Computed values

* CoAs in P63/mmc, (21-30) surface: r²SCAN surface energy γ 1.3 J m-2
* Al15GaSb16O48 in R3, no. 146: HSE06 calculated energy gap including spin-orbit interaction 3.86 eV
* SnTi3O8 in Cmmm, no. 65, element: O, face: (0 1 0): r²SCAN E_f(V_O) at the surface 3.23 eV
* Zn4MgSe5 in P3m1, no. 156: HSE06 calculated smallest direct band-gap energy Eg,dir 2.57 eV, calculated energy gap including spin-orbit interaction 2.43 eV
* Al2ZnW(112) in I4/mmm, no. 139: RPBE energy of hydrogen adsorption with the revised Perdew–Burke–Ernzerhof (RPBE) functional -0.56 eV, energy of nitrogen adsorption with the revised Perdew–Burke–Ernzerhof (RPBE) functional -1.26 eV, hydrogen adsorption energy minus nitrogen adsorption energy calculated with the RPBE functional 0.70 eV
* Au2CaSr in Pmma, no. 51: r²SCAN shear modulus 19 GPa, Young's modulus 51 GPa
* Sn3Fe in Cmce, no. 64: r²SCAN incompressibility 58 GPa
* ZrCuSiAs-type ZnLaAsO in P4/nmm, no. 129: HSE06 with spin-orbit coupling where it matters, averaged at 300 K, over all directions HSE06 mean hole effective mass mh* 0.49 mₑ
* VCa2O4Br in Pbcm, no. 57: r²SCAN calculated smallest direct band-gap energy Eg,dir 3.21 eV
* MoThC2 in Pnma, no. 62, no spin: r²SCAN atomic volume 14 A^3/atom
* YB3O6 in C2/c: r2SCAN+rVV10 ρ 3.81 g/cm^3, E_hull (compound itself excluded from the hull) 6 meV/atom, E_coh per atom 7.05 eV/atom
* ReSc3O in Cmcm, no. 63: r²SCAN incompressibility 130 GPa
* PdMgTe in Pnma, no. 62: r²SCAN incompressibility 61 GPa
* Cu8Ge7SiO8N8 in Cm, no. 8: r2SCANh calculated bandgap energy 2.2 eV
* VLa3O6(110) in Cmc21, no. 36: r2SCAN+U+rVV10 surface energy γ 1.0 J m-2
* Cs3IrF7 in P4/mbm, (310) surface: r²SCAN surface energy γ 0.2 J m-2
* MgB7 in Imma, no. 74, point defect Mn_{i}: the study of a defect (r2SCAN, against HSE06's band edges) E_form (mid-gap Fermi level, growth conditions favoring the defect) 2.64 eV, midgap interstitial formation energy E_form relative to the elemental phase 1.81 eV
* TiC2O6 in Pa-3, no. 205: HSE06 calculated smallest direct band-gap energy Eg,dir 3.83 eV
* Hf2Y2O7 pyrochlore: r2SCAN+rVV10 heat of formation -3.9 eV/atom
* In11Sb3O24 in P1, no. 1: r²SCAN atomic volume 12 A^3/atom
* Ga2BaGeS6 in P3, no. 143: r²SCAN atomic volume 24 A^3/atom
* Zn8Ag16Si8Se31S(101) in P1, no. 1: r²SCAN surface energy γ 0.3 J m-2
* GaCo8Hf3 in R-3m, no. 166: r²SCAN (remark: the magnetic order is undecided) total magnetic moment per atom 0.0 μB/atom
* Fe2YGe2(103) in I4/mmm, no. 139: RPBE energy of hydrogen adsorption with the revised Perdew–Burke–Ernzerhof (RPBE) functional 0.20 eV, OH adsorption energy (RPBE) -0.56 eV, RPBE adsorption energy of H relative to that of OH 0.76 eV